transition-state theory on HSE06-D3(BJ)//r²SCAN+rVV10 run on Si(001)-(2×1):Cl with rebonded SB steps, reaction SiH4(g) + Cl* → SiH3* + HCl(g) (exchange with a surface group; the two bonds swap partners) at a surface Si atom that is rebonded to a step, 4.73 nm² supercell (remark: not checked against measurements) finished: log10 of the rate of crossing the barrier in s⁻¹ (from the gas at 1 Torr, per free site, 400 °C) = -8.0, log10 of the rate of crossing the barrier in s⁻¹ (from the gas at 1 Torr, per free site, 600 °C) = -5.3, log10 of the rate of crossing the barrier in s⁻¹ (from the gas at 1 Torr, per free site, 800 °C) = -3.6, log10 of the rate of crossing the barrier in s⁻¹ (from the gas at 1 Torr, per free site, 1000 °C) = -2.3, log10 of the rate constant of crossing the barrier in s⁻¹ (from the adsorbed state, 400 °C) = -0.8, log10 of the rate constant of crossing the barrier in s⁻¹ (from the adsorbed state, 600 °C) = 2.2
transition-state theory on ωB97M-V//r²SCAN+rVV10 run on OH-terminated amorphous SiO2 (4.1 OH/nm²), reaction OH* + EtSH → SEt* + H2O (surface group's replacement), 1.45 nm² supercell (remark: not checked against measurements; one patch of a glass that a learned potential made) finished: log10 of the rate of crossing the barrier in s⁻¹ (from the gas at 1 Torr, per free site, 100 °C) = -17.4, log10 of the rate of crossing the barrier in s⁻¹ (from the gas at 1 Torr, per free site, 200 °C) = -13.7, log10 of the rate of crossing the barrier in s⁻¹ (from the gas at 1 Torr, per free site, 300 °C) = -11.2, log10 of the rate of crossing the barrier in s⁻¹ (from the gas at 1 Torr, per free site, 400 °C) = -9.5, log10 of the rate constant of crossing the barrier in s⁻¹ (from the adsorbed state, 100 °C) = -14.8, log10 of the rate constant of crossing the barrier in s⁻¹ (from the adsorbed state, 200 °C) = -9.2
transition-state theory on r²SCAN+rVV10 run on otherwise H-terminated Si(001)-(2×1), reaction Si2H6(g) → SiH3* + SiH3* (dissociative adsorption) at the two atoms of one dimer (bare Ge and bare Ge), 2.36 nm² supercell (remark: this method missed its lab check on barriers) finished: log10 of the rate of crossing the barrier in s⁻¹ (from the gas at 1 Torr, per free site, 400 °C) = -1.3, log10 of the rate of crossing the barrier in s⁻¹ (from the gas at 1 Torr, per free site, 600 °C) = -0.5, log10 of the rate of crossing the barrier in s⁻¹ (from the gas at 1 Torr, per free site, 800 °C) = 0.0, log10 of the rate of crossing the barrier in s⁻¹ (from the gas at 1 Torr, per free site, 1000 °C) = 0.4, log10 of the rate constant of crossing the barrier in s⁻¹ (from the adsorbed state, 400 °C) = 6.4, log10 of the rate constant of crossing the barrier in s⁻¹ (from the adsorbed state, 600 °C) = 7.7